First-principles data

Hf2Zr2CN3 (R3m); DFT-r2SCAN; N(E) within ~0.2 eV of E_F 0.275 states/eV per atom